r2SCAN+U gives CaNi2O3(O2) in Pmmn a K_0 of 100 GPa.
DFT (r2SCAN) gives rhombohedral Sc6MoO12 in R-3, no. 148 a K_0 of 179 GPa.
DFT (r2SCAN) gives trigonal Mg2ZnSb2 in P3m1, no. 156 a K_0 of 49 GPa.
DFT (r2SCAN) predicts that Ti5O4N3 in C2/m has a K_0 of 217 GPa.
DFT (r2SCAN) gives monoclinic ZrTi5N6 in C2/m, no. 12 a K_0 of 284 GPa.
r2SCAN+U predicts that Pb2Mn2Si2O9 in Pca21 has a K_0 of 81 GPa.
DFT (r2SCAN) predicts that CoCuAl3 in P4/nmm has a K_0 of 126 GPa.
r2SCAN+rVV10 gives monoclinic Cu2ZnSnTe2Se2 in C2, no. 5 a K_0 of 60 GPa.
DFT (r2SCAN) gives orthorhombic MgGeN2 in Pna21 a K_0 of 162 GPa.
DFT (r2SCAN) predicts that MgSi2B6 in R3m has a K_0 of 107 GPa.
r2SCAN+U gives orthorhombic DyCuO3 in Pnma, no. 62 a K_0 of 191 GPa.
DFT (PBEsol) predicts that Li4PbBi3 in I4/mmm has a K_0 of 38 GPa.